Computed values

## MgAlInTiN₄ (P3m1)
PBEsol results
remark: doubtful
direction-averaged optical dielectric constant: 8.333
static refractive index n(0) averaged over directions: 2.887

## Fe2PtPd (Cmmm), Au substituting for Pd, 12.5% Au
PBEsol results
remark: doubtful: differences from other cells or methods may come from unequal k-meshes, smearings or other settings
net spin magnetisation per cell: 51.86 Bohr magnetons
highest spin moment of any atom: 2.878 Bohr magnetons

## GaAlAsBi (R3m), neutral vacant Ga site (Va_Ga), 28-atom cell, from the pure elements
PET-OMAD-S (machine-learned potential) results
E_form: 1.6 eV

## rocksalt PbTe
r2SCAN results
calculated max. energy gap near E_F: 1.010 eV
calculated energy gap between occupied and unoccupied states: 1.010 eV
experimental value: band gap 0.31 eV (rock salt, 300 K)

## TiPt₃Si₃Ge (Pm)
LDA results
remark: doubtful: it includes the strain energy of another functional's geometry
formation energy per atom: -0.6 eV atom⁻¹

## SnSSe (P21/m)
HSE06 results
calculated minimum direct energy gap: 1.471 eV

## Zn₂CdO₃(100) slab (Cmc2₁), 15.4 Å film
PBE results
EA: 5.5 eV

## Ta (Im-3m), neutral Ta vacancy, 32-atom cell, from the pure elements
PBE results
E_form: 2.9 eV
experimental value: Ta (Im-3m): vacancy formation energy 2.8 eV (monovacancy formation enthalpy, positron annihilation)

## SnGe₄STe₄ (Cm), neutral vacant Ge site (Va_Ge) (site 1 of 4), 30-atom cell, from the pure elements
LAK results
remark: doubtful: it includes the strain energy of another functional's geometry
E_form: 0.2 eV

## BiSbSeTe₂, neutral vacant Sb site (Va_Sb) (next to 1 Se and 5 Te) in a sheet, 20-atom cell
PBE results
work function: 5.2 eV

## Nb₂S₃Se (P6̄m2), neutral vacant S site (Va_S) (site 2 of 3), 36-atom cell
PBE+D3(BJ) results
remark: doubtful
electronic density of states near the Fermi level (within about 0.4 eV): 0.650 states/eV per atom

## SnO₂(100) slab (P4₂/nmc), 7.2 Å film
PBE results
surface energy per unit area: 0.8 J m⁻²